Simulation summary

1. NbRh (space group P2/m), (001) surface, 4.5 Å film: HSE03 (remark: doubtful: it includes the strain energy of another functional's geometry) surface energy 2.21 J/m2
2. Sr3Nb4O12 (space group Im-3), Hf_Nb, 1 in 8: LDA average DOS within approximately ±0.4 eV of the Fermi level 0.164 states/eV per atom
3. V2Ru (space group P-3m1), (10-11) surface, 10.7 Å film: r²SCAN work function Φ 3.95 eV
4. In3Se(10-10) (space group R-3m), 3.4 Å film: HISS (remark: doubtful: it includes the strain energy of another functional's geometry) surface energy 0.32 J/m2
5. CaZrO3(0001) (space group R-3), 10.1 Å film: r²SCAN electron affinity (EA) 0.42 eV
6. Ca2MnPd3As4 (space group P-4m2): GGA-PBEsol average DOS within approximately ±0.4 eV of the Fermi level 0.421 states/eV per atom, spin polarization near EF 4.25 %, largest atomic spin magnetic moment 3.426 μB
7. Pt, Sn_Pt, 1 in 27: r²SCAN a 3.952 Å, avg. dopant–NN distance (12 neighbors) 2.792 Å, change in average atomic volume 0.878 %
8. BiVO4 (space group C2), (100) surface, 12.6 Å film: GGA-PBEsol calculated min. direct gap 2.795 eV